DFT results

| compound | symmetry | case | theory | remark | highest-frequency Γ mode without LO–TO splitting [cm-1] |
|---|---|---|---|---|---|
| CsLiSnBr4Cl2 | C2 | -2% biaxial strain in the (001) plane | r2SCAN | without LO-TO splitting | 301 |
| C5MoW4 | P-6m2 | - | PBEsol | without LO-TO splitting | 748 |
| CsH6InLiRb | P3m1 | - | r2SCAN | without LO-TO splitting | 1374 |
| Mn | R-3m | at 10 GPa | MEAM (force field) | without LO-TO splitting | 243 |
| CaCs2SSe3Zn2 | Cm | - | PET-OMat-S (machine-learned potential) | without LO-TO splitting | 242 |
| Sn2Ge5Si | P3m1 | - | r2SCAN | without LO-TO splitting | 379 |
| HfPt8Zr3 | Immm | - | PET-OMAD-S (machine-learned potential) | without LO-TO splitting | 202 |
| Cu2In2MgS5 | Cm | +4.5% biaxial strain in the (010) plane | PET-OMAD-S+D3(BJ) (machine-learned potential) | without LO-TO splitting | 360 |